First-principles data

Within r2SCAN+rVV10, ScSe3Y in R3 (remark: without LO-TO splitting) is found to have a highest zone-center phonon frequency of 281 cm-1.